## 2H-LiNbS2
r2SCAN meta-GGA results
rms displacement along one axis at 0 K (Li): 0.094 Å
rms displacement along one axis at 0 K (Nb): 0.032 Å
rms displacement along one axis at 0 K (S): 0.045 Å

## La3Al5S12 (Ia-3d)
r2SCAN meta-GGA results
rms displacement along one axis at 0 K (La): 0.037 Å
rms displacement along one axis at 0 K (Al): 0.052 Å
rms displacement along one axis at 0 K (S): 0.051 Å

## Ca2TaWO6 (No. 14)
r2SCAN+U results
rms displacement along one axis at 0 K (Ca): 0.048 Å
rms displacement along one axis at 0 K (Ta): 0.026 Å
rms displacement along one axis at 0 K (W): 0.026 Å
rms displacement along one axis at 0 K (O): 0.056 Å

## Ca2BN2Cl (No. 62)
r2SCAN meta-GGA results
rms displacement along one axis at 0 K (Ca): 0.050 Å
rms displacement along one axis at 0 K (B): 0.060 Å
rms displacement along one axis at 0 K (N): 0.062 Å
rms displacement along one axis at 0 K (Cl): 0.057 Å

## GdYScSbO7 (No. 74)
r2SCAN meta-GGA results
rms displacement along one axis at 0 K (Gd): 0.033 Å
rms displacement along one axis at 0 K (Y): 0.039 Å
rms displacement along one axis at 0 K (Sc): 0.039 Å
rms displacement along one axis at 0 K (Sb): 0.027 Å
rms displacement along one axis at 0 K (O): 0.055 Å

## cubic In2Ge2O7
r2SCAN meta-GGA results
rms displacement along one axis at 0 K (In): 0.037 Å
rms displacement along one axis at 0 K (Ge): 0.032 Å
rms displacement along one axis at 0 K (O): 0.053 Å

## AgCuAl2Te4 (I-42m)
r2SCAN+rVV10 results
rms displacement along one axis at 0 K (Ag): 0.051 Å
rms displacement along one axis at 0 K (Cu): 0.053 Å
rms displacement along one axis at 0 K (Al): 0.055 Å
rms displacement along one axis at 0 K (Te): 0.040 Å

## BaCaSn (No. 62)
r2SCAN meta-GGA results
rms displacement along one axis at 0 K (Ba): 0.045 Å
rms displacement along one axis at 0 K (Ca): 0.056 Å
rms displacement along one axis at 0 K (Sn): 0.043 Å

## AgCr2S4 (No. 227)
r2SCAN meta-GGA results
rms displacement along one axis at 0 K (Ag): 0.043 Å
rms displacement along one axis at 0 K (Cr): 0.045 Å
rms displacement along one axis at 0 K (S): 0.050 Å

## La6WO12 (R-3)
r2SCAN meta-GGA results
rms displacement along one axis at 0 K (La): 0.033 Å
rms displacement along one axis at 0 K (W): 0.027 Å
rms displacement along one axis at 0 K (O): 0.059 Å

## SrIn2Se4 (Cccm)
r2SCAN+rVV10 results
rms displacement along one axis at 0 K (Sr): 0.048 Å
rms displacement along one axis at 0 K (In): 0.042 Å
rms displacement along one axis at 0 K (Se): 0.046 Å

## GaMoF6 (No. 148)
r2SCAN+U results
rms displacement along one axis at 0 K (Ga): 0.037 Å
rms displacement along one axis at 0 K (Mo): 0.034 Å
rms displacement along one axis at 0 K (F): 0.062 Å

## A15 Mo3Si
r2SCAN meta-GGA results
rms displacement along one axis at 0 K (Mo): 0.031 Å
rms displacement along one axis at 0 K (Si): 0.046 Å

## Cs2NaGaF6 (R-3m)
r2SCAN meta-GGA results
rms displacement along one axis at 0 K (Cs): 0.045 Å
rms displacement along one axis at 0 K (Na): 0.063 Å
rms displacement along one axis at 0 K (Ga): 0.040 Å
rms displacement along one axis at 0 K (F): 0.068 Å

## ScAlCr2O6 (No. 146)
r2SCAN+U results
rms displacement along one axis at 0 K (Sc): 0.039 Å
rms displacement along one axis at 0 K (Al): 0.043 Å
rms displacement along one axis at 0 K (Cr): 0.035 Å
rms displacement along one axis at 0 K (O): 0.050 Å

## BeGeN2 (I-42d)
r2SCAN meta-GGA results
rms displacement along one axis at 0 K (Be): 0.057 Å
rms displacement along one axis at 0 K (Ge): 0.032 Å
rms displacement along one axis at 0 K (N): 0.047 Å

## AgScZrSe4 (No. 74)
r2SCAN+rVV10 results
rms displacement along one axis at 0 K (Ag): 0.047 Å
rms displacement along one axis at 0 K (Sc): 0.050 Å
rms displacement along one axis at 0 K (Zr): 0.044 Å
rms displacement along one axis at 0 K (Se): 0.043 Å

## Mn2Ir (No. 63)
r2SCAN meta-GGA results
rms displacement along one axis at 0 K (Mn): 0.040 Å
rms displacement along one axis at 0 K (Ir): 0.028 Å

## Ca3Ni3PdO8 (R-3m)
r2SCAN+U results
rms displacement along one axis at 0 K (Ca): 0.045 Å
rms displacement along one axis at 0 K (Ni): 0.040 Å
rms displacement along one axis at 0 K (Pd): 0.029 Å
rms displacement along one axis at 0 K (O): 0.053 Å

## K6CoSe4 (No. 186)
r2SCAN+rVV10 results
rms displacement along one axis at 0 K (K): 0.066 Å
rms displacement along one axis at 0 K (Co): 0.049 Å
rms displacement along one axis at 0 K (Se): 0.050 Å

## CoSc2O4 (No. 227)
r2SCAN+U results
rms displacement along one axis at 0 K (Co): 0.041 Å
rms displacement along one axis at 0 K (Sc): 0.041 Å
rms displacement along one axis at 0 K (O): 0.053 Å

## Ba6PtRu2O12Cl2 (No. 164)
r2SCAN meta-GGA results
rms displacement along one axis at 0 K (Ba): 0.039 Å
rms displacement along one axis at 0 K (Pt): 0.028 Å
rms displacement along one axis at 0 K (Ru): 0.033 Å
rms displacement along one axis at 0 K (O): 0.062 Å
rms displacement along one axis at 0 K (Cl): 0.072 Å

## BaSrAgBi (No. 216)
r2SCAN+rVV10 results
rms displacement along one axis at 0 K (Ba): 0.043 Å
rms displacement along one axis at 0 K (Sr): 0.050 Å
rms displacement along one axis at 0 K (Ag): 0.058 Å
rms displacement along one axis at 0 K (Bi): 0.038 Å

## CsRb2TlCl4 (No. 10)
r2SCAN+rVV10 results
rms displacement along one axis at 0 K (Cs): 0.052 Å
rms displacement along one axis at 0 K (Rb): 0.057 Å
rms displacement along one axis at 0 K (Tl): 0.050 Å
rms displacement along one axis at 0 K (Cl): 0.072 Å